{"formula": "RuSi", "sg": "Pm-3m", "case": "He trapped at a vacancy of Si, He next to 8 Ru and 6 Si", "xc": "r²SCAN", "shortest helium-ruthenium distance [angstrom]": 2.60, "shortest helium-silicon distance [angstrom]": 2.84, "He–vacancy distance (vacancy on the nearest ideal Si site) [angstrom]": 0.00}